DFT results

At the MACE-MPA-0 (machine-learned potential) level, chromium gallium carbide MAX phase [P6₃/mmc, no. 194] (-1.5% uniaxial strain parallel to [11̄00]) shows a total energy per atom referenced to zero strain of 2.098 meV per atom and a stress along the uniaxial loading direction (positive for tension) of -4.021 GPa.